First-principles data

At the r2SCAN+rVV10 level, the band of the Si-O stretch of OH bonded to Si (2 modes per cell) at the reacting site before the step O-H* + O-MoO2Cl* → (O)2MoO2* + HCl (earlier: MoO2Cl2 binds at O-H and loses Cl as HCl) on silicon (100)-(2×1) surface with one OH group and one hydrogen atom per dimer and the groups lined up on one side of the row (cell covering 1.2 square nanometres) (remark: not checked against measurements) shows an IR intensity per cell with the field normal to the surface of 39 km/mol.